Calculations on a neutral Ge atom on In's site in adsorbate-free InSb(110) (surface supercell of 1.80 nm²) with RPBE//r2SCAN+rVV10 (remark: r2SCAN+rVV10 missed its lab check) yield a segregation energy from the sixth atomic layer to the top atomic layer, negative if favourable of -0.20 eV, a subsurface segregation energy from layer 6 to layer 3, negative if favored of -0.07 eV and a segregation energy from the sixth to the fourth atomic layer, negative if favourable of 0.00 eV.

With rev-vdW-DF2//r2SCAN+rVV10, we obtain for a neutral Ge atom on Ga's site in clean GaP(110) (1.25 nm² cell) (remark: r2SCAN+rVV10 missed its lab check) a segregation energy from the sixth atomic layer to the top atomic layer, negative if favourable of -0.84 eV, a segregation energy from the 6th to the 2nd atomic layer, negative if favorable of -0.34 eV, a subsurface segregation energy from layer 6 to layer 3, negative if favored of -0.26 eV and a segregation energy from the sixth to the fourth atomic layer, negative if favourable of -0.13 eV.

With r2SCAN+rVV10, we obtain for a neutral Ca atom on Al's site in adsorbate-free AlN(10-10) (surface supercell of 1.23 nm²) (remark: this method missed its lab check; includes a rearrangement of the surface) a segregation energy from the sixth atomic layer to the top atomic layer, negative if favourable of -3.61 eV, a segregation energy from the 6th to the 2nd atomic layer, negative if favorable of -0.59 eV, a subsurface segregation energy from layer 6 to layer 3, negative if favored of -0.65 eV and a segregation energy from the sixth to the fourth atomic layer, negative if favourable of -0.44 eV.

With RPBE//r2SCAN+rVV10, we obtain for a neutral Te atom on P's site in adsorbate-free InP(110) (surface supercell of 1.47 nm²) (remark: r2SCAN+rVV10 missed its lab check; may include the trapping of the dopant's carrier) a segregation energy from the sixth atomic layer to the top atomic layer, negative if favourable of -1.28 eV, a segregation energy from the 6th to the 2nd atomic layer, negative if favorable of -0.58 eV, a subsurface segregation energy from layer 6 to layer 3, negative if favored of -0.46 eV and a segregation energy from the sixth to the fourth atomic layer, negative if favourable of -0.23 eV.